Calculated properties

The (11-20) surface of HfTaSi2C4 in P3m1 (8.1 Å film) was studied in PBEsol, where its surface energy σ equals 1.8 J m⁻².
The (001) surface of Ca2RhN2 in I4/mmm (12.2 Å film) was studied in r2SCAN, where its surface energy σ equals 0.9 J m⁻².
Within HSE06, the (100) surface of β-TaNO in P21/c (9.8 Å film) is found to have a surface energy σ of 1.4 J m⁻².
Within r2SCAN, the (100) surface of K2CdGeO4 in I-4 (11.8 Å film) is found to have a surface energy σ of 0.5 J m⁻².
Within PBEsol, the WTa₁₀ (100) surface in C2/m (17.5 Å film) is found to have a surface energy σ of 3.0 J m⁻².
The (110) surface of IrCoGe2 in P4/mmm (8.2 Å film) was studied in vdW-DF2 (remark: doubtful: it includes the strain energy of another functional's geometry), where its surface energy σ equals -0.2 J m⁻².
The (010) surface of WSi2C3 in Imm2 (19.1 Å film) was studied in r²SCAN+SOC (remark: doubtful: it includes the strain energy of another functional's geometry), where its surface energy σ equals 1.4 J m⁻².
The (110) surface of Cs2Pt3Te4 in Fmmm (6.0 Å film) was studied in PBEsol, where its surface energy σ equals 0.6 J m⁻².
Within MS-PBEl, the Al₃Co₂Nb (110) surface in P4/mmm (8.0 Å film) (remark: doubtful: it includes the strain energy of another functional's geometry) is found to have a surface energy σ of 2.3 J m⁻².
The (110) surface of MoPt2Ag in P4/mmm (3.9 Å film) was studied in PBEsol, where its surface energy σ equals 2.3 J m⁻².
Within HSE12, the (110) surface of Hf3In4 in P4/mbm (14.3 Å film) (remark: doubtful: it includes the strain energy of another functional's geometry) is found to have a surface energy σ of 1.1 J m⁻².
The (110) surface of Cr4Al in I4/m (4.5 Å film) was studied in PET-OMat-S (machine-learned potential), where its surface energy σ equals 3.3 J m⁻².
Within PET-OMat-S (machine-learned potential), the (110) surface of ScAgZn2 in F-43m (6.8 Å film) is found to have a surface energy σ of 1.0 J m⁻².
the Cr₂Ti₂C₃ (110) surface in C2/m (11.3 Å film) was studied in PBEsol, where its surface energy σ equals 3.2 J m⁻².
Within PBEsol, the (100) surface of ZrCoSi3 in Cmmm (3.8 Å film) is found to have a surface energy σ of 2.0 J m⁻².
the In₂AuBaGe (100) surface in I4mm (9.3 Å film) was studied in r2SCAN, where its surface energy σ equals 0.7 J m⁻².
Within PBEsol, the (110) surface of Hf2ZrO in Pnna (9.4 Å film) is found to have a surface energy σ of 2.2 J m⁻².
Within r2SCAN, the In₂Ir₃V (101) surface in P4/mmm (11.2 Å film) (remark: doubtful: it includes the strain energy of another functional's geometry) is found to have a surface energy σ of 1.9 J m⁻².
Within LDA, the AlMn₂W (110) surface in Fm3̄m (6.2 Å film) (remark: doubtful: it includes the strain energy of another functional's geometry) is found to have a surface energy σ of 3.3 J m⁻².
Within PBEsol, the V₂TaN (010) surface in C2/m (8.7 Å film) is found to have a surface energy σ of 2.6 J m⁻².
In experiments on Bi (phase not stated), the mean surface energy is 0.501 J/m² (509 to 518 K). the bismuth (101̄1) surface in P6₃/mmc (7.7 Å film) was studied in PBEsol, where its surface energy σ equals 0.5 J m⁻².
Within HSE06, the (010) surface of Sr2MgPt2Sn3 in Cm (4.4 Å film) (remark: doubtful: it includes the strain energy of another functional's geometry) is found to have a surface energy σ of 0.9 J m⁻².
Within vdW-DF, the Ni₂BaGe (112̄0) surface in R3̄m (4.1 Å film) (remark: doubtful: it includes the strain energy of another functional's geometry) is found to have a surface energy σ of 0.9 J m⁻².
Within r²SCAN+D3(BJ)-ATM, the AlZnPS (112̄0) surface in R3m (17.2 Å film) is found to have a surface energy σ of 0.9 J m⁻².
the Cu₂PdSc₂ (100) surface in P4/mbm (13.7 Å film) was studied in BEEF-vdW (remark: doubtful: it includes the strain energy of another functional's geometry), where its surface energy σ equals 1.3 J m⁻².
the cubic double perovskite InKCs₂Cl₆ (110) surface (15.4 Å film) was studied in PET-OMat-S (machine-learned potential), where its surface energy σ equals 0.1 J m⁻².
the Ni₂PtW (100) surface in I4̄m2 (3.6 Å film) was studied in vdW-DF3-opt1 (remark: doubtful: it includes the strain energy of another functional's geometry), where its surface energy σ equals 2.8 J m⁻².
the WV₄ (0001) surface in R3̄m (13.0 Å film) was studied in r²SCAN+SOC, where its surface energy σ equals 3.1 J m⁻².
Within HSE06, the (10-10) surface of Sr2Ni3 in P-3m1 (10.5 Å film) (remark: doubtful: it includes the strain energy of another functional's geometry) is found to have a surface energy σ of 1.0 J m⁻².
the Cu₂RuY₈ (110) surface in C2/m (9.6 Å film) was studied in r²SCAN+D3(BJ)-ATM, where its surface energy σ equals 1.3 J m⁻².
the Cu₇Ag (100) surface in I4/mmm (9.1 Å film) was studied in vdW-DF3-opt2 (remark: doubtful: it includes the strain energy of another functional's geometry), where its surface energy σ equals 1.6 J m⁻².
Within PET-OMat-S (machine-learned potential), the Co₂CaAs₂ (101) surface in I4/mmm (3.7 Å film) is found to have a surface energy σ of 0.9 J m⁻².